First-principles data

DFT (r2SCAN) predicts that iridium-193 Mössbauer spectra of Zr2Ir3Al9 (Cmcm) has an average Mössbauer isomer shift (IS) referenced to iridium metal of 0.39 mm/s.

DFT (r2SCAN) predicts that iridium-193 Mössbauer spectra of NiRhIr2 (I-4m2) has an average Mössbauer isomer shift (IS) referenced to iridium metal of 0.52 mm/s.

DFT (r2SCAN) predicts that iridium-193 Mössbauer spectra of Y2NiIr3P4 (P-4m2) has an average Mössbauer isomer shift (IS) referenced to iridium metal of 0.44 mm/s.

DFT (r2SCAN) predicts that iridium-193 Mössbauer spectra of ScHf2Ir9 (P4/mmm) has an average Mössbauer isomer shift (IS) referenced to iridium metal of 0.59 mm/s.

DFT (r2SCAN) predicts that iridium-193 Mössbauer spectra of Ti2Rh3Ir3 (Pmmm) has an average Mössbauer isomer shift (IS) referenced to iridium metal of 1.02 mm/s.

DFT (r2SCAN) gives iridium-193 Mössbauer spectra of Ba4TiIr3O12 (R-3m) an average Mössbauer isomer shift (IS) referenced to iridium metal of -0.93 mm/s.

DFT (r2SCAN) predicts that iridium-193 Mössbauer spectra of BaIr4Ga6 (P-6m2) has an average Mössbauer isomer shift (IS) referenced to iridium metal of 0.47 mm/s.

DFT (r2SCAN) gives iridium-193 Mössbauer spectra of V4RuIr5 (P4/mmm) an average Mössbauer isomer shift (IS) referenced to iridium metal of 1.26 mm/s.

DFT (r2SCAN) predicts that the 193Ir Mössbauer spectrum of YZrIr (P-62m) has an average Mössbauer isomer shift (IS) referenced to iridium metal of 2.25 mm/s.

DFT (r2SCAN) predicts that iridium-193 Mössbauer spectra of TiTa4Ir5 (P4/mmm) has an average Mössbauer isomer shift (IS) referenced to iridium metal of 0.99 mm/s.

r²SCAN+rVV10 gives iridium-193 Mössbauer spectra of Bi34Ir3Br37 (P1) an average Mössbauer isomer shift (IS) referenced to iridium metal of -0.16 mm/s.

DFT (r2SCAN) predicts that iridium-193 Mössbauer spectra of YbIr6Si4 (P-6m2) has an average Mössbauer isomer shift (IS) referenced to iridium metal of -0.50 mm/s.